Within HSE06 on r²SCAN geometries, an O atom (of a hydroxyl; neighbours Ga at 1.89 Å (which has 4 O), Ga at 1.91 Å (5 O); H at 0.972 Å; 0.97 Å from the defect) at interstitial H (charge -1; as a hydroxyl; nearest metals Ga at 2.5 Å, Ga at 2.6 Å, Ga at 2.8 Å, Ga at 3.0 Å and Ga at 3.2 Å) in amorphous indium-gallium oxide (1:5 In:Ga) (remark: such values missed their lab check; a learned potential made the glass; metals trap two of the electrons, and in HSE06 such forms are almost never as stable as charge +1; includes a lasting rearrangement of the glass) is found to have a quadrupole coupling C_Q of ¹⁷O of 7.15 MHz and a field-gradient asymmetry η of 0.79.